A15 Ti3Ir, (321) surface by PBEsol → surface energy γ 2.3 J m-2
ε-Ti2N (P42/mnm) by the RPA on formation and cohesion (on r²SCAN's orbitals) → E_coh (RPA) 5.97 eV per atom